- TlBi (P4/mmm): r²SCAN+rVV10 volume per atom 31 Å^3/atom